Simulation summary

r2SCAN predicts that the (211) face of potassium difluorophosphate (KPO2F2) (Pnma, no. 62) has a specific surface energy of 0.17 J m-2.
r2SCAN predicts that Ta6MoFe (I4/mmm) has a K0 of 207 GPa.
phonons at Γ and the response to a field (r2SCAN+rVV10) predicts that Zn3Te2Se (Cc, no. 9) has a static permittivity entered in the AMSET transport calculation of 10.1 and an effective PO phonon energy ħω_PO of 27 meV.
r2SCAN+rVV10 gives Mg3HgTe4 (P-43m) a r2SCAN phonon thermal conductivity in the a direction at 300 K from Boltzmann transport theory of 2.26 W/m·K, a lattice thermal cond. κ_latt ∥ b (T = 300 K, r2SCAN, Boltzmann eq.) of 2.26 W/m·K, a lattice thermal conductivity along [001] at 300 K obtained by solving the BTE with r2SCAN force constants of 2.26 W/m·K, a phonon MFP at 50% of cumulative κL at 300 K from the Boltzmann transport equation with r2SCAN of 21.2 nm, an isotopically pure average lattice thermal conductivity at 300 K (r2SCAN, BTE) of 2.31 W/m·K and a four-phonon scattering fraction for heat-carrying modes at 300 K from the Boltzmann transport equation with r2SCAN of 26.0 %.
r2SCAN0 predicts that Sr3GeO5 (I4/mcm) (remark: without LO-TO splitting) has a highest optical phonon frequency at Γ of 830 cm-1.
r2SCAN predicts that YIn3N4(11-1) surface (Cm, no. 8) has a specific surface energy of 1.34 J m-2.
r2SCAN predicts that Li2Au6Ga (P42/mnm) has a cell volume per atom of 16.1 Å^3/atom.
r2SCAN gives Ca3NiMnO6 (R-3c, no. 167) a density of 4.37 g cm⁻³, an energy above the lowest-energy combination of other phases of 1 meV atom⁻¹ and a crystal binding energy relative to isolated atoms of 5.42 eV per atom.
linear response in PBEsol gives Er3Ni2Ga4 (C2/m) an electron-phonon mass enhancement parameter λ of 0.62.
Boltzmann equation in r2SCAN+U gives CuFeO3 (R-3, no. 148) (remark: without scattering by spins) a lattice thermal conductivity anisotropy κ_max/κ_min at 300 K (r2SCAN+U, BTE) of 1.12, a lattice thermal conductivity along the least conductive direction at 300 K (BTE, r2SCAN+U) of 14.62 W/m·K and a κl,avg at T = 300 K from r²SCAN+U of 15.21 W/m·K.
r2SCAN predicts that Hf3Sn (P6_3/mmc, no. 194) has a calculated VBM–CBM gap of 0.00 eV.
HSE06 gives AgCdGaTe3 (I-42d, no. 122) a calculated VBM–CBM gap of 1.21 eV.
HSE06 gives CsN (Immm, no. 71) a calculated VBM–CBM gap of 0.94 eV.
r2SCAN gives Cu2BeSiTe4(101) surface (I-4, no. 82) a specific surface energy of 0.43 J m-2.
r2SCAN, at 300 K with vibrations gives lithium orthozirconate (Li4ZrO4) (Cmcm, no. 63) an equilibrium volume at 300 K (r2SCAN + phonons) of 10.84 Å^3/atom.
r2SCAN predicts that Cu2FeGeSe4 (I-42m, no. 121) has a density of 5.48 g cm⁻³, an energy above the lowest-energy combination of other phases of 13 meV atom⁻¹ and a crystal binding energy relative to isolated atoms of 3.63 eV per atom. Measurements on it find a density of 5.47 g/cm³ (tetragonal, calculated from X-ray cell).
r2SCAN gives Y3Pd2Zn9(100) surface (Immm, no. 71) an electron work function of 4.11 eV.
Boltzmann equation in r2SCAN predicts that ilmenite magnesium metastannate has an off-diagonal share of the lattice thermal conductivity at 300 K from r2SCAN Boltzmann transport of 2.06 %, a lattice thermal conductivity anisotropy ratio κ_max/κ_min at 300 K (BTE, r2SCAN) of 1.07, a minimum principal component of κph(300 K) from the BTE at the r²SCAN level of 13.07 W/m·K, an average frequency-normalised phonon linewidth at 300 K (Boltzmann transport, r2SCAN) of 1.25 % and a r²SCAN-calculated mean κph at 300 K of 13.7 W/m·K. When MgSnO3 (phase not stated) is measured, the thermal conductivity is 0.0761 W/(cm K) (317.3 K, bulk density 5.18 g/cm3, water absorption 0.26%).
r2SCAN+U gives BaSrFe4O8 (P-31m, no. 162) (remark: without scattering by spins) an a-axis lattice thermal conductivity κ_lat at 300 K (r2SCAN+U, phonon BTE) of 1.68 W/m·K, a r2SCAN+U phonon thermal conductivity in the b direction at 300 K from the Boltzmann transport equation of 1.68 W/m·K, a c-axis lattice thermal conductivity at 300 K from the Boltzmann transport equation with r2SCAN+U of 1.43 W/m·K, a largest principal value of the r2SCAN+U BTE lattice thermal conductivity tensor at 300 K of 1.68 W/m·K and an orientation-averaged κph at 300 K with all elements monoisotopic (Boltzmann transport, r2SCAN with a Hubbard U correction) of 1.60 W/m·K.
r2SCAN with independent particles and HSE06's gap, where absorption reaches 1 per μm gives Na2CaP4O12 (P4/nbm) (gap: HSE06, wavelength: 589, thickness: 500) (remark: 0.49 eV above the gap) an E(α = 1 μm⁻¹) of 8.01 eV.
r2SCAN+rVV10 predicts that chromium sulfide chloride (CrSCl) (Pmmn, no. 59) has a phonon MFP at 50% of cumulative κL at 300 K from the Boltzmann transport equation with r2SCAN of 37.9 nm and a four-phonon scattering fraction for heat-carrying modes at 300 K from the Boltzmann transport equation with r2SCAN of 9.0 %.
r2SCAN gives Sr2Rh12Bi7 (P-6, no. 174) an average interband ε2 from 800 to 2500 nm of 37.6, a mean absorption cross section per unit volume of a small sphere in water at wavelengths from 700 to 1350 nm of 5.1 μm² per μm³ and a mean absorption cross section per unit volume of a small sphere in water at wavelengths from 400 to 700 nm of 18.5 μm² per μm³.
r2SCAN gives ZrSnO4(11-1) surface (P2/c, no. 13) a specific surface energy of 1.31 J m-2.
r2SCAN gives Sr2GeSe2S2 (Ama2, no. 40) a density of 4.09 g cm⁻³, an energy above the lowest-energy combination of other phases of -18 meV atom⁻¹ and a crystal binding energy relative to isolated atoms of 4.22 eV per atom.
HSE06 gives Zn3Ti2O7 (Cmc2_1, no. 36) a ΔEf of -2.30 eV per atom.
HSE06 gives hexagonal ErInO3 a cell volume per atom of 13.7 Å^3/atom.
r2SCAN gives Sc4SiN3 (P63/mmc) a root-mean-square band velocity at EF of 6.30 10⁵ m/s, a Drude plasma frequency for E ∥ a of 3.96 eV, a plasma frequency for light polarized along b of 3.96 eV and a c-axis plasma energy ħω_p of 1.57 eV.
r2SCAN gives Sc6Se5(131) surface (C2/m, no. 12) a specific surface energy of 0.46 J m-2.
Meep, on r2SCAN with the gap of HSE06 gives Sr2CaO3 (P-3m1, no. 164) a flat-lens zone efficiency η under 532 nm illumination of 18.9 %.
r2SCAN+rVV10 with independent particles and HSE06's gap, at 589 nm gives CuAlTe2 (I-42d) a Δn at 589 nm (for hν < direct Eg) of 0.002 and an index of refraction at λ = 589 nm (if hν is below the direct bandgap) of 3.18.
r2SCAN+rVV10 gives Nd3Mg4In4 (Immm) a density of 5.77 g cm⁻³, an energy above the lowest-energy combination of other phases of -5 meV atom⁻¹ and a total density of states (TDOS) at EF of 0.28 per eV per atom.
r2SCAN gives CuGaGeS4(100) surface (I-4, no. 82) a specific surface energy of 0.72 J m-2.